Crystal & Space group & Case & Theory & Result \\
\hline
LiAgSe & P1 & - & hybrid DFT (HSE06) & calculated direct band gap 1.46 eV \\
Co₂O₂(OH)₂·H₂O & P1, #1 & no spin & r²SCAN+rVV10 & formation enthalpy -1.16 eV/atom \\
WReAl₂ & P4mm, #99 & - & DFT (r2SCAN) & crystal density 12.01 g/cm3; energy relative to competing phases -15 meV/atom; atomisation energy per atom 5.97 eV/atom; density of states at the Fermi level 0.21 per eV per atom \\
Pt₂Si & I4/mmm, #139 & - & DFT (PBE) & net magnetization 0.00 Bohr magnetons per atom \\